DFT results

compound & symmetry & functional & distance to the next valence band [eV] \\
\hline
C6H14O5 & P21 & r²SCAN+rVV10 & 0.00 \\
RbKNa2Se2 & P4mm & r²SCAN+rVV10 & 0.00 \\
C24H30B2N2O2 & P-1 & r²SCAN+rVV10 & 0.89 \\
LuZn3N3 & P63/mmc & r²SCAN & 0.00 \\
Pb2Bi2S5 & P-3m1 & r²SCAN+rVV10 & 0.07 \\
Cs3Dy2YTe6 & C2/m & r²SCAN+rVV10 & 0.00 \\
Mg2PSe & Cmmm & r²SCAN & 0.10 \\
La2WTe6O18 & P3c1 & r²SCAN+rVV10 & 0.00 \\
TiFeIrAl & F-43m & r²SCAN & 0.00 \\
palmierite-type K2Sr(SO4)2 & - & r²SCAN & 0.00 \\
C8H7ClO2S & P21/c & r²SCAN+rVV10 & 0.00 \\
C12H11ClN4O & P-1 & r²SCAN+rVV10 & 0.01 \\
InSb3Se6 & P21/m & r²SCAN+rVV10 & 0.76 \\
NaCu3Te2 & R-3m & r²SCAN & 0.00 \\
Ca2CdAs2 & Cmc21 & r²SCAN+rVV10 & 0.04 \\
CuScOSe & P4/nmm & r²SCAN & 0.00 \\
BaSn2BrF5 & P4/nmm & r²SCAN & 0.00 \\
C11H14O4 & P21 & r²SCAN+rVV10 & 0.01 \\
RaZnAsF & P4/nmm & r²SCAN & 0.00 \\
LiTaO2F2 & P21/c & r²SCAN & 0.00 \\
GeO2 & I41/amd & r²SCAN & 0.00 \\
TlAg2PO4 & I222 & r²SCAN & 0.65 \\
Au2InGaO6 & C2/c & r²SCAN & 0.00 \\
Cs2PdBr2F2 & Pmm2 & r²SCAN+rVV10 & 0.00 \\